Calculated properties

Ta (Im-3m), Rh_{i} diffusion
functional: r²SCAN
rhodium Bader net charge in the minimum-energy state: -1.60 e
Rh magnetic moment in the lowest-energy configuration: 0 μ_B
defect-induced volume change upon relaxation, lowest-energy state: 22.6 Å3
shortest Rh-Ta distance in the lowest-energy state: 2.30 Å

pristine rhodium (111) substrate, surface Rh atom (bonded to 9 Rh, and to Si of the adsorbate; 0.1 Å above the adsorbate-free surface's top heavy atom; one of 2 alike) beside reacted SiH2 (split into SiH (on Rh) and H (on Rh)), coverage 1.01 per nm²
functional: r2SCAN on r2SCAN+rVV10 geometries
remark: other products may be lower
ground-state QTAIM charge of Rh: -0.38 e
Bader charge on core-ionised Rh, counting the hole's positive charge: -0.42 e

extra Rh atom in low-density amorphous SiO2, charge 0, mean over cells' lowest sites
functional: r²SCAN
remark: the glass is a bond-switching model
Rh Bader charge: -0.01 e
net magnetic moment (spin): 1 μ_B

extra rhodium atom in H-free silicon oxycarbide glass containing 9% C, charge 0, mean over cells
functional: r²SCAN
remark: the glass is a bond-switching model
Bader charge of Rh at the transition state of migration: 0.10 e
total magnetic moment at the transition state of migration: 1 μ_B
closest-atom distance from Rh in the transition-state configuration for migration: 2.15 Å
transition-state strain energy of the glass matrix for migration: 1.11 eV

Ru2Al3 (I4/mmm), vacancy-mediated Rh diffusion, starting from Rh on Al's site and a vacancy of Al, whose lowest pair has Rh moved to Ru's site
functional: r²SCAN
rhodium Bader net charge in the minimum-energy state: -1.98 e
Rh magnetic moment in the lowest-energy configuration: 0 μ_B
defect-induced volume change upon relaxation, lowest-energy state: -7.3 Å3
shortest Rh-Al distance in the lowest-energy state: 2.52 Å
shortest Rh-Ru distance in the lowest-energy state: 2.74 Å

rhodium interstitial in amorphous Nb2O5, charge -1, mean over cells' lowest sites
functional: r²SCAN
remark: a learned potential made the glass
Rh Bader charge: 0.22 e
net magnetic moment (spin): 0.0 μ_B

TiSi2 (Cmcm), Rh on Ti's site
functional: r²SCAN
net Bader charge of rhodium: -1.06 e
μ(Rh): 0 μ_B
relaxation volume ΔV_rel: 2.3 Å3
d_min(Rh-Si): 2.40 Å

NbSi2 (P6222), Rh on Si's site
functional: r²SCAN
net Bader charge of rhodium: -0.89 e
μ(Rh): 0 μ_B
relaxation volume ΔV_rel: 4.0 Å3
d_min(Rh-Si): 2.51 Å
d_min(Rh-Nb): 2.69 Å